{"compound": "gas-phase dissociation InH2Et → InH2 + C2H5", "method": "PBE0-D3(BJ)//ωB97X-D3(BJ)", "remark": "not checked against measurements", "bond dissociation energy at 0 K [eV]": 2.38}
{"compound": "atomic Cl adsorbed on α-cristobalite SiO2(101) with 4.9 Si-CH3 per nm²", "system": "coverage 0.61 per nm²", "method": "r²SCAN+rVV10", "remark": "at best metastable, as a reacted form is lower in r2SCAN+rVV10", "net Bader charge on the adsorbate [e]": -0.26, "vacuum level shift on adsorption [eV]": 0.33, "magnitude of the adsorbate's Hirshfeld spin moment [μB]": 0.59}
{"compound": "reaction H2* → 2 H* on Al-terminated RuAl(100) precovered with 14.9 F per nm²", "system": "1.07 nm² cell", "method": "rev-vdW-DF2", "remark": "the surface itself rearranges", "H-H distance in the transition state (breaking bond) [Å]": 1.14, "magnitude of the transition state's imaginary frequency (rigid slab) [cm-1]": 1018, "net Bader charge on the adsorbate in the transition state [e]": -0.53, "zero-point correction to the forward barrier [eV]": 0.00}
{"compound": "gas-phase reaction Zn(acac)2(SMe2) → Zn(acac)2 + Me2S", "system": "acac: acetylacetonato", "method": "CCSD(T)//PBE0-D3(BJ)", "remark": "not checked against measurements", "bond dissociation enthalpy at 298 K [kJ/mol]": 28.9}
{"compound": "beta-Si3N4", "system": "nearest-neighbor C_Si–B_Si pair, charge 0, spin 1/2, about C1 symmetry, nucleus: N with 2 Si at 1.72 Å, with the most spin", "method": "r²SCAN on HSE06 geometries", "remark": "in a test radical the isotropic part was over 25% off the all-electron value", "isotropic ¹⁴N hyperfine coupling a [MHz]": 46.7, "axial ¹⁴N hyperfine coupling b (A∥ = a + 2b) [MHz]": 36.6}
{"compound": "a-Ta2O5 with a surface OH coverage of 4.7 per nm²", "system": "reaction Hacac → acac* + H* (by O-H scission; Hacac = acetylacetone (enol)), 1.27 nm² cell", "method": "rev-vdW-DF2//r²SCAN+rVV10", "remark": "r2SCAN+rVV10 missed its lab check on barriers; one patch of a glass that a learned potential made; the slab has a lower form", "activation barrier (from the adsorbed state) [eV]": 0.19, "transition-state energy (relative to the separated reactants) [eV]": -0.98}
{"compound": "pristine m-ZrO2(-111)", "system": "ordered monolayer of the phosphonic acid C12H27O3P (R-PO(OH)2 → RPO3H* + H*, R = dodecyl, H* on a surface anion), 4.51 molecules per nm², 2 per cell", "method": "rev-vdW-DF2", "remark": "this kind of calculation missed its lab check; such changes were mostly too negative; a proton has passed between the heads, so the equation gives their average form", "change in work function on coating (the step in the vacuum level, with no band bending) [eV]": -1.06}
{"compound": "bare TiN(100) surface", "system": "reaction [C4H7O]* + MoO2Cl2 → Cl* + [C4H7O]MoO2Cl* at a full inhibitor layer of butanal (bound by butanal → C4H7O* + ½ H2; 5.6 per nm²), 1.78 nm² cell", "method": "rev-vdW-DF2//r²SCAN+rVV10", "remark": "not checked against measurements", "reaction energy (from the separated reactants to the adsorbed products) [eV]": -1.04}
{"compound": "La-substituted wurtzite GaN (16.7% cation-site substitution)", "system": "(0001) film at +2% biaxial strain, one quasi-random Ga40La8N48 cell, single domain", "method": "DFT-LDA", "remark": "not checked against measurements", "piezoelectric constant e33 [C/m²]": 1.28, "piezoelectric constant e31 [C/m²]": -0.43, "piezoelectric constant e15 [C/m²]": -0.36, "piezoelectric constant e31,f of a clamped film [C/m²]": -0.89}
{"compound": "Mg atom inserted into amorphous Si2N2O", "system": "charge +2, Fermi level at mid-gap, mean over cells' lowest sites", "method": "DD-PBE0 on r²SCAN geometries", "remark": "not checked against measurements; a learned potential made the glass; the guest binds to a flaw of the glass in some cells", "solution energy (against a free Mg atom) [eV]": -1.86}
{"compound": "a free-standing (110) film of 4 cation layers cut from rutile (P42/mnm) SnO2", "system": "at +2% biaxial strain, bare", "method": "r²SCAN+rVV10", "remark": "not checked against measurements", "in-plane stress along the cell's 3.27 Å edge (of the equally strained bulk crystal, positive if tensile) [GPa]": 9.67, "in-plane stress perpendicular to the cell's 3.27 Å edge (of the equally strained bulk crystal, positive if tensile) [GPa]": 10.34, "in-plane shear stress magnitude along the cell's 3.27 Å edge (of the equally strained bulk crystal) [GPa]": 0.01, "surface stress along the cell's 3.27 Å edge (positive if tensile) [N/m]": 3.34, "surface stress perpendicular to the cell's 3.27 Å edge (positive if tensile) [N/m]": -1.40, "magnitude of the shear surface stress along the cell's 3.27 Å edge [N/m]": 0.00}
{"compound": "B + Cs system (two neutral atoms in free space)", "system": "lowest electronic state found, head-on collision, by centre-of-mass energy", "method": "scalar-relativistic ωB97M-V", "remark": "not checked against measurements; the basis may hold a barely bound electron too tightly", "distance of closest approach (at 1000 eV) [Å]": 0.4158}